HISS run on Sc2CrF8 (110) (C2/m, no. 12), 5.1 Å thick layer finished: largest spin moment on one atom = 3.334 μB
r²SCAN run on FeIr2 (C2/m), (100) surface, 14.0 Å film (remark: not the ground state) finished: density of states within about 0.2 eV of the Fermi level = 0.919 states/eV per atom, spin polarisation near the Fermi level = 2.25 %, largest spin moment on one atom = 3.200 μB
LDA run on InSiTe3 (P-31m), Bi substituting for In, 1 in 6 (remark: doubtful: it includes the strain energy of another functional's geometry) finished: substitution energy = 0.34 eV
r²SCAN run on AlB2-type MnB2 (P6/mmm), Co substituting for Mn, 1 in 8 finished: lattice constant a = 2.998 Å, lattice constant c = 3.042 Å, mean distance from the doped site to its 12 nearest neighbours = 2.293 Å, change in volume per atom = -0.113 %
r²SCAN+SOC run on Ca2PdCu4Ge3 (P-4m2, no. 115), neutral Vac_Ca center, supercell size: 30 atoms finished: density of states within about 0.4 eV of the Fermi level = 0.407 states/eV per atom
PBEsol run on Nb4GaC3 (P63/mmc, no. 194), Hf_Nb center (3-fold site), x_Hf = 12.5% finished: density of states within about 0.4 eV of the Fermi level = 0.259 states/eV per atom
r²SCAN+rVV10 run on Sr2Mn2OSe2F2 (I4/mmm, no. 139), As_Se center, 1 in every 8 substituted (remark: doubtful: it includes the strain energy of another functional's geometry) finished: substitution energy = 1.81 eV
r²SCAN run on Ti2Ru5Al3 (P-1), Cd substituting for Al (site 1 of 2), 1 in 9 finished: lattice constant a = 3.058 Å, lattice constant b = 6.749 Å, lattice constant c = 6.747 Å, mean distance from the doped site to its 8 nearest neighbours = 2.673 Å, change in volume per atom = 1.435 %
HSE06 run on MgRhCoSi (F-43m, no. 216) finished: density of states within about 0.2 eV of the Fermi level = 0.203 states/eV per atom, mean Fermi velocity = 5.243 10⁵ m/s
MACE-MPA-0 (machine-learned potential) run on Sr (Im-3m, no. 229), neutral O_i center, relative to the pure elements, supercell of 32 atoms finished: defect formation energy = -5.35 eV
LDA run on YCuS2 (P212121), (001) surface, 12.4 Å film finished: ionization energy = 5.68 eV
EAM (force field) run on FeCo5Ni2 (I4/mmm, no. 139) finished: elastic constant C44 = 107.2 GPa, Poisson's ratio (Hill average) = 0.339, longitudinal speed of sound in a polycrystal = 5.382 km/s, transverse speed of sound in a polycrystal = 2.658 km/s, elastic Debye temperature = 397.8 K